First-principles data

With LDA, we obtain for VSSe (P3m1) a density of states within about 0.2 eV of the Fermi level of 0.786 states/eV per atom and a mean Fermi velocity of 2.991 10⁵ m/s.

With GGA-PBE, we obtain for a neutral B-on-C antisite defect in LaB2C2 (C2/m) (supercell of 30 atoms) a mean outward shift of the defect site's first shell of neighbours of 0.075 Å and a largest shift of a host atom of 0.112 Å.

Calculations on SrCaIr2O6 (Amm2) with GGA-PBEsol yield a density of states within about 0.4 eV of the Fermi level of 0.506 states/eV per atom, a spin polarisation near the Fermi level of -1.74 % and a largest spin moment on one atom of 0.078 μB.

Calculations on BeGeAs2 (P3m1) with PET-MAD-S 1.6 (machine-learned potential) yield a bulk modulus of 68 GPa.

Calculations on the Ti3Al (0001) surface (P63/mmc) (6.9 Å thin film) with LDA (remark: doubtful: it includes the strain energy of another functional's geometry) yield a surface energy of 2.30 J/m2.

Calculations on PbCdSe2 (R-3m) with PET-OMAD-S (machine-learned potential) yield an energy of formation of -0.50 eV/atom.

With GGA-PBEsol, we obtain for the ZrNbP (001) surface (Pnma) (16.5 Å thin film) a density of states within about 0.2 eV of the Fermi level of 0.509 states/eV per atom.

Calculations on a (111) surface slab of Co (ca. 14 Å thick, outermost cobalt exchanged for platinum) with GGA-PBE yield a net moment of 1.27 μB/atom.

Calculations on a sheet of Sb2Se3 (Pnma) (1 layer) with PBE+D3(BJ) yield an electron affinity of 4.35 eV. When Sb2Se3 (Pnma) is measured, the electron affinity is 4.15 eV.

With GGA-PBE, we obtain for the CuAl2-type Ta2Ni (101) surface (3.8 Å thin film) a work function of 3.74 eV.

With GGA-PBE, we obtain for diamond-cubic Ge a density of states within about 0.4 eV of the Fermi level of 0.033 states/eV per atom.

With GGA-PBE, we obtain for the NiSi2 (111) surface (Fm-3m) (9.3 Å thin film) (remark: doubtful: it includes the strain energy of another functional's geometry) a surface energy of 1.00 J/m2.